Computed values

HISS gives Si on Ga's site with added H near the interface of Al2O3 on GaN(0001) (3.5 Å into the GaN from interface 1, the Ga face, (0001), of GaN against Al2O3) (remark: one site in one model; not checked against measurements) a binding energy (positive if bound) relative to a free H atom (Fermi level at the CBM of GaN) of 1.58 eV.

DFT-HSE06 predicts that a Si vacancy with added H near the interface of SiO2 on 4H-SiC(11-20) (depth 2.3 Å in 4H-SiC, interface 1) (remark: one site in one model; not checked against measurements) has a binding energy (positive if bound) relative to a free H atom (charge -2 before and after) of 4.32 eV, a binding energy (positive if bound) relative to a free H atom (charge -3 before and after) of 4.37 eV and a binding energy (positive if bound) relative to a free H atom (Fermi level at the CBM of 4H-SiC) of 4.37 eV.

HISS gives C on Ga's site with added H near the interface of SiO2 on the polar faces of GaN (3.7 Å inside GaN from interface 1, SiO2/GaN on the (0001) Ga face) (remark: one site in one model; the passivant doesn't stay bonded at the defect; not checked against measurements) a binding energy (positive if bound) relative to a free H atom (charge +2 before and after) of 4.40 eV, a binding energy (positive if bound) relative to a free H atom (charge +1 before and after) of 2.75 eV, a binding energy (positive if bound) relative to a free H atom (Fermi level at the VBM of GaN) of 4.40 eV and a binding energy (positive if bound) relative to a free H atom (Fermi level at mid-gap of GaN) of 3.17 eV.

DFT-HSE06 predicts that Ca on Ga's site with added H near the interface of Si3N4 on the polar faces of GaN (3.0 Å inside GaN from interface 1, Si3N4/GaN on the (0001) Ga face) (remark: one site in one model; its depth differs with its charge; not checked against measurements) has a binding energy (positive if bound) relative to a free H atom (charge 0 before and after) of 4.64 eV, a binding energy (positive if bound) relative to a free H atom (Fermi level at the VBM of GaN) of 4.64 eV, a binding energy (positive if bound) relative to a free H atom (Fermi level at mid-gap of GaN) of 3.72 eV and a binding energy (positive if bound) relative to a free H atom (Fermi level at the CBM of GaN) of 2.11 eV.

DFT-HSE06 gives Cu substituting for Ga, with H added, near the a-SiO2/a-InGaZnO4 interface (a-InGaZnO4 side of interface 1, d = 2.8 Å) (remark: one site in one model; a broken-symmetry spin state; not checked against measurements) a binding energy (positive if bound) relative to a free H atom (Fermi level at the VBM of amorphous InGaZnO4) of 5.15 eV.